{"compound": "SnPt3Sr2", "space_group": "No. 166", "system": "neutral Pt self-interstitial, 24-atom cell", "method": "HSE06 hybrid DFT", "N(E) within ~0.4 eV of E_F [states/eV per atom]": 0.341}
{"compound": "Ni3PtFe3Mn", "space_group": "No. 8", "method": "DFT (PBEsol)", "remark": "not the ground state", "net spin moment [μ_B/atom]": 1.48}
{"compound": "Ga5PSb4(100) surface", "space_group": "No. 44", "system": "6.3 Å film", "method": "r2SCAN meta-GGA", "average nearest-neighbor distance [Å]": 2.531, "distance between the top and bottom atomic planes of the slab [Å]": 4.930, "shortest interatomic distance [Å]": 2.327}
{"compound": "Nb2CoSi2", "space_group": "C2/m", "system": "(010) surface, 3.7 Å film", "method": "r2SCAN+rVV10", "vacuum work function [eV]": 4.57}
{"compound": "Sc4Mo4B5C", "space_group": "P1", "method": "HSE06 hybrid DFT", "E_form [eV per atom]": -0.29}
{"compound": "half-Heusler CdNaAs", "method": "HSE06 hybrid DFT", "remark": "doubtful: it includes the strain energy of another functional's geometry", "E_form [eV per atom]": -0.43}
{"compound": "InCu4Pd", "space_group": "No. 216", "system": "neutral H at an interstitial site, 24-atom cell", "method": "r2SCAN meta-GGA", "N(E) within ~0.4 eV of E_F [states/eV per atom]": 0.320}
{"compound": "Sr2NH(11-20) surface", "space_group": "No. 166", "system": "13.2 Å film", "method": "r2SCAN meta-GGA", "electron affinity χ [eV]": 1.24}
{"compound": "InSb5Te9", "space_group": "P31m", "method": "rev-vdW-DF2", "enthalpy of mixing ΔH_mix from the P-3m1 end members Sb2Te3 and In2Te3 [meV atom⁻¹]": -4.919}
{"compound": "Zn2Cd2Se3Te", "space_group": "No. 5", "system": "substitutional Ga on the Zn site, 12.5% Ga", "method": "DFT (PBEsol)", "calculated maximum bandgap in the neighbourhood of the Fermi energy [eV]": 0.559, "calculated HOMO-LUMO gap [eV]": 0.000}
{"compound": "AlN", "space_group": "No. 160", "system": "substitutional As on the N site (site 2 of 5), 1 in 35", "method": "DFT (PBEsol)", "remark": "doubtful: two programs disagree under PBEsol", "substitution energy E_sub [eV]": 5.27}
{"compound": "Sn4Ti6Hf", "space_group": "No. 166", "method": "DFT (PBEsol)", "calculated band gap [eV]": 0.00}